First-principles data

Q: What does GGA-PBEsol give for AgMgBaGe$_{2}$ (I$\bar{4}$m2)?
A: The lowest optical-branch frequency at the BZ center (negative for an imaginary mode) is 72.14 cm⁻¹.

Task: estimate the MACE-MPA-0 (machine-learned potential) result for Cu$_{2}$Sr$_{3}$O$_{5}$ (Immm).
Answer: lowest optical-branch frequency at the BZ center (negative for an imaginary mode) 79.91 cm⁻¹

Q: What does GGA-PBEsol give for NiCo$_{2}$ (I4/mmm)?
A: The lowest optical-branch frequency at the BZ center (negative for an imaginary mode) is 186.8 cm⁻¹.

Task: estimate the GGA-PBEsol result for Cu$_{5}$Ag$_{2}$ (R$\bar{3}$m).
Answer: lowest optical-branch frequency at the BZ center (negative for an imaginary mode) 41.91 cm⁻¹

Task: estimate the SevenNet-0 (machine-learned potential) result for Al$_{4}$GaAg$_{2}$ (R$\bar{3}$m).
Answer: lowest optical-branch frequency at the BZ center (negative for an imaginary mode) 36.64 cm⁻¹

Task: estimate the PET-OMat-S (machine-learned potential) result for Al$_{2}$SiS (I$\bar{4}$2d).
Answer: lowest optical-branch frequency at the BZ center (negative for an imaginary mode) 121.8 cm⁻¹

Q: What does GGA-PBEsol give for Sn$_{2}$AgPdLa (P4/nmm)?
A: The lowest optical-branch frequency at the BZ center (negative for an imaginary mode) is 35.11 cm⁻¹.

Task: estimate the rVV10 result for ordered InSe$_{0.75}$S$_{0.25}$ (Pm).
Answer: lowest optical-branch frequency at the BZ center (negative for an imaginary mode) 35.25 cm⁻¹

Q: What does PET-MAD-S 1.6 (machine-learned potential) give for CuAu$_{3}$Hf$_{2}$ (P4mm)?
A: The lowest optical-branch frequency at the BZ center (negative for an imaginary mode) is 56.94 cm⁻¹.

Task: estimate the SevenNet-l3i5 (machine-learned potential) result for MgCo2B2 (I4/mmm).
Answer: lowest optical-branch frequency at the BZ center (negative for an imaginary mode) 145.6 cm⁻¹

Q: What does PET-MAD-S 1.6 (machine-learned potential) give for WP$_{4}$ (C2/c)?
A: The lowest optical-branch frequency at the BZ center (negative for an imaginary mode) is 124.5 cm⁻¹.

Task: estimate the SevenNet-0 (machine-learned potential) result for InCuSrS$_{3}$ (P2$_{1}$/m).
Answer: lowest optical-branch frequency at the BZ center (negative for an imaginary mode) 48.04 cm⁻¹

Task: estimate the GGA-PBEsol result for ZnHg$_{3}$MgTe$_{5}$ (R3m).
Answer: lowest optical-branch frequency at the BZ center (negative for an imaginary mode) 16.91 cm⁻¹

Task: estimate the SevenNet-l3i5 (machine-learned potential) result for MoW$_{6}$ (I4/mmm).
Answer: lowest optical-branch frequency at the BZ center (negative for an imaginary mode) 58.50 cm⁻¹

Q: What does GGA-PBEsol give for Pd$_{5}$Mo (P$\bar{6}$2m)?
A: The lowest optical-branch frequency at the BZ center (negative for an imaginary mode) is 111.1 cm⁻¹.

Task: estimate the GGA-PBEsol result for Fe$_{2}$Ca$_{2}$Ge$_{2}$N (C2/m).
Answer: lowest optical-branch frequency at the BZ center (negative for an imaginary mode) 136.5 cm⁻¹

Q: What does PET-OMAD-S+D3(BJ) (machine-learned potential) give for ordered W$_{0.6}$Mo$_{0.4}$S$_{2}$ (Cm)?
A: The lowest optical-branch frequency at the BZ center (negative for an imaginary mode) is 64.17 cm⁻¹.

Q: What does PET-OMAD-S (machine-learned potential) give for Ir$_{6}$Nb$_{7}$ (R$\bar{3}$m)?
A: The lowest optical-branch frequency at the BZ center (negative for an imaginary mode) is 21.91 cm⁻¹.

Q: What does PET-OMat-S (machine-learned potential) give for YMg$_{4}$Ca$_{5}$ (P4/mmm)?
A: The lowest optical-branch frequency at the BZ center (negative for an imaginary mode) is 47.84 cm⁻¹.

Q: What does PET-OMat-S (machine-learned potential) give for In$_{3}$Ti$_{4}$ (P6$_{3}$/m)?
A: The lowest optical-branch frequency at the BZ center (negative for an imaginary mode) is 68.01 cm⁻¹.

Q: What does GGA-PBEsol give for BiLaO$_{3}$ (P2$_{1}$/c)?
A: The lowest optical-branch frequency at the BZ center (negative for an imaginary mode) is 59.40 cm⁻¹.

Task: estimate the MACE-MPA-0 (machine-learned potential) result for BaGa2Si2 (Cmcm).
Answer: lowest optical-branch frequency at the BZ center (negative for an imaginary mode) 61.97 cm⁻¹

Task: estimate the PET-MAD-S 1.6 (machine-learned potential) result for Pd$_{2}$Sc$_{3}$ (P4/mbm).
Answer: lowest optical-branch frequency at the BZ center (negative for an imaginary mode) 53.37 cm⁻¹

Task: estimate the PET-OMat-S (machine-learned potential) result for SnCu$_{2}$MgSe$_{4}$ (Pmn2$_{1}$).
Answer: lowest optical-branch frequency at the BZ center (negative for an imaginary mode) 37.67 cm⁻¹

Task: estimate the EAM (force field) result for Ag$_{3}$Pd$_{2}$Mg$_{4}$ (P$\bar{3}$m1).
Answer: lowest optical-branch frequency at the BZ center (negative for an imaginary mode) 56.77 cm⁻¹

Q: What does EAM (force field) give for Ni$_{5}$PdCo$_{2}$ (R3m)?
A: The lowest optical-branch frequency at the BZ center (negative for an imaginary mode) is 47.90 cm⁻¹.

Task: estimate the PET-OMat-S (machine-learned potential) result for Mg3Sc4Ru (P4/mmm).
Answer: lowest optical-branch frequency at the BZ center (negative for an imaginary mode) 66.52 cm⁻¹

Task: estimate the PET-OMat-S (machine-learned potential) result for CdAuKS$_{2}$ (P2/c).
Answer: lowest optical-branch frequency at the BZ center (negative for an imaginary mode) 42.42 cm⁻¹

Q: What does PET-OMat-S (machine-learned potential) give for Al$_{2}$MoZr$_{3}$N$_{2}$ (P3m1)?
A: The lowest optical-branch frequency at the BZ center (negative for an imaginary mode) is 73.59 cm⁻¹.

Task: estimate the MEAM (force field) result for Ni$_{2}$Co (I4$_{1}$/amd).
Answer: lowest optical-branch frequency at the BZ center (negative for an imaginary mode) 111.6 cm⁻¹

Q: What does SevenNet-0 (machine-learned potential) give for Co$_{4}$LaCaP$_{4}$ (P4/mmm)?
A: The lowest optical-branch frequency at the BZ center (negative for an imaginary mode) is 60.88 cm⁻¹.

Q: What does GGA-PBEsol give for Ru$_{5}$TaTi$_{4}$ (P4/mmm)?
A: The lowest optical-branch frequency at the BZ center (negative for an imaginary mode) is 61.63 cm⁻¹.